Ge (Fd-3m), N on Ge's site at the coherent twin boundary on (111), charge 0, with its carrier, as in a heavily doped crystal, relative to its site in the bulk; PBEsol on rescaled r2SCAN geometries (VASP) (remark: not checked against measurements); site energy (1.2 Å from the fault's middle, in hexagonal stacking): -0.031 eV; site energy (2.1 Å from the fault's middle, in cubic stacking): -0.055 eV